{"formula": "substitutional Mn on the Al site at the metastable variant of the Σ5 (310)[001] symmetric tilt grain boundary in θ-CuAl2", "case": "on an Al site at a distance of 3.0 Å from the grain boundary plane, 1 solute atom per 0.91 nm² of boundary", "xc": "r²SCAN", "remark": "not checked against measurements", "E_seg vs. substitutional solute in bulk CuAl2 (E_seg < 0: segregation favored) [eV]": -0.35}